Computed values

Crystal  System  Functional  Length of the new C-O bond in the product (shorter of two) [Å]  Length of the new C-O bond in the product (longer of two) [Å]
diamond(100)-(2×1), with one H on each dimer atom  etch step (*C)2(*CH)CH + H2O2(g) → (*C)2CH(OH) + *CH(OH) (H2O2 breaking the C-C dimer bond), 1.01 nm² cell  r²SCAN+rVV10  1.41  1.45